Task: estimate the B2GP-PLYP-D3(BJ)//ωB97X-D3(BJ) result for the process e⁻ + SiH(NH2) → SiH⁻ + NH2 (DEA, gas phase) (remark: not checked against measurements).
Answer: Eth (thermochemical, 0 K) 3.32 eV

Task: estimate the PBE0-D3(BJ)//ωB97X-D3(BJ) result for the gas-phase ion-pair formation e⁻ + Ta(OMe)4 → Ta(OMe)3⁺ + OCH3⁻ + e⁻ (remark: not checked against measurements).
Answer: Eth (thermochemical, 0 K) 8.01 eV

Task: estimate the CCSD(T)//ωB97X-D3(BJ) result for the gas-phase dissociative ionization e⁻ + CH2FCH=CH2 → CH2FCHCH⁺ (rearranged) + H + 2 e⁻ (parent molecule: 3-fluoropropene).
Answer: Eth (thermochemical, 0 K) 12.80 eV

Task: estimate the ωB97M-V//ωB97X-D3(BJ) result for the gas-phase ion-pair formation e⁻ + BClI → BI⁺ + Cl⁻ + e⁻ (remark: not checked against measurements).
Answer: Eth (thermochemical, 0 K) 9.37 eV